{"compound": "4H-SiC", "space_group": "P63mc", "system": "V on C's site, 4H polytype, quasi-cubic (k) C site, neutral, 3 unpaired electrons, V relaxed off the site, like an interstitial beside a vacancy, 1e20 defects/cm³, averaged over directions", "method": "HSE06 (partly with r2SCAN force constants) + T-matrix and Boltzmann transport", "remark": "the same calculation in r2SCAN missed its lab check; leaves out scattering by the defect's spin or reorientation; from a small supercell, whose images affect the defect strongly", "κ_L (300 K, boundary MFP 20 nm) [W/(m·K)]": 21.6, "κ_L (300 K, boundary MFP 100 nm) [W/(m·K)]": 41.3, "κ_L (300 K, boundary MFP 1000 nm) [W/(m·K)]": 76.9}